Calculated properties

Calculations on PdCu2Au2Zn2 in C2/m, #12 with r2SCAN yield an imaginary part of the interband dielectric function at 0.5 eV of 69, an imaginary part of the interband dielectric function at 0.75 eV of 33, an imaginary part of the interband dielectric function at 1 eV of 18, an imaginary part of the interband dielectric function at 1.25 eV of 15, an imaginary part of the interband dielectric function at 1.5 eV of 13 and an imaginary part of the interband dielectric function at 2 eV of 7.8.